DFT results

compound & system & method & remark & result \\
\hline
Si(100)-(2×1), with one H on each dimer atom & reaction Si-H* + SiH3Me → Si-SiH2Me* + H2 (ligand exchange on a hydrogen-ended surface), 1.18 nm² cell & transition-state theory on rev-vdW-DF2//r2SCAN+rVV10 & not checked against measurements; a lower path may exist & log10 surface reaction rate constant (s⁻¹, from the adsorbed state, 300 °C) -8.5; log10 surface reaction rate constant (s⁻¹, from the adsorbed state, 400 °C) -5.5 \\
α-cristobalite SiO$_{2}$(101) with a single-silanol surface concentration of 4.9 × 10¹⁴ cm⁻² & reaction Y-O-H* + SiH3(NiPr2) → Y-O-SiH3* + HNiPr2 (next cycle's ligand exchange; following O-H* + YCp3 → O-Y(C5H5)2* + CpH and then O-Y(C5H5)2* + H2O → O-Y(C5H5)(OH)* + CpH and then O-Y(C5H5)(OH)* + H2O → O-Y(OH)2* + CpH; the grafted Y is bonded to three O and one OH of the surface), 1.63 nm² surface cell & transition-state theory on HSE06-D3(BJ)//r2SCAN+rVV10 & r2SCAN+rVV10 missed its lab check on barriers; a barrierless path may exist; a surface group had already gained or lost an atom, unlike in the equation; the reference surface relaxed to a lower form; the starting fragment isn't quite the equation's & log10 surface reaction rate constant (s⁻¹, from the adsorbed state, 100 °C) 7.0; log10 surface reaction rate constant (s⁻¹, from the adsorbed state, 200 °C) 8.3; log10 surface reaction rate constant (s⁻¹, from the adsorbed state, 300 °C) 9.1; log10 surface reaction rate constant (s⁻¹, from the adsorbed state, 400 °C) 9.7 \\
β-Si$_{3}$N$_{4}$(0001) surface with 6.0 NH$_{2}$/nm² and 6.0 NH/nm² & reaction Al-N-H* + TaCl5 → Al-N-TaCl4* + HCl (next cycle's ligand exchange; following N-H* + AlMe3 → N-AlMe2* + CH4 and then N-AlMe2* + NH3 → N-AlMe(NH2)* + CH4 and then N-AlMe(NH2)* + NH3 → N-Al(NH2)2* + CH4; the grafted Al is bonded to one N and two NH2 of the surface), 1.50 nm² surface cell & transition-state theory on r2SCAN+rVV10 & this method missed its lab check on barriers; a higher saddle may lie on the way; other bonds change too; the products lie above the transition state & log10 surface reaction rate constant (s⁻¹, from the adsorbed state, 100 °C) 2.9; log10 surface reaction rate constant (s⁻¹, from the adsorbed state, 200 °C) 5.2; log10 surface reaction rate constant (s⁻¹, from the adsorbed state, 300 °C) 6.7; log10 surface reaction rate constant (s⁻¹, from the adsorbed state, 400 °C) 7.7 \\
Ge(100)-(2×1) with 0.5 ML SH and 0.5 ML H, one of each per dimer, every SH on the same side of the dimer row & reaction S-H* + TiCl4 → S-TiCl3* + HCl (first ligand exchange), surface cell area 1.28 nm² & transition-state theory on rev-vdW-DF2//r2SCAN+rVV10 & r2SCAN+rVV10 missed its lab check on barriers & log10 k$_{ads}$→TS (k in s⁻¹) at 300 °C 7.3; log10 k$_{ads}$→TS (k in s⁻¹) at 400 °C 8.1 \\